Computed values

N_O + H near the a-Al<sub>2</sub>O<sub>3</sub>/bixbyite-In<sub>2</sub>O<sub>3</sub>(001) interface, located in bixbyite-type In<sub>2</sub>O<sub>3</sub> at a distance of 7.2 Å from interface 1 | DFT (r2SCAN) (remark: one site in one model; shallow levels aren't counted; the passivant doesn't stay bonded at the defect) | ground-state defect charge q for ε<sub>F</sub> at the valence-band maximum of In<sub>2</sub>O<sub>3</sub> (bixbyite) 3 e | q<sub>stable</sub> (E<sub>F</sub> = E<sub>CBM</sub> of bixbyite In<sub>2</sub>O<sub>3</sub>) 0.00 e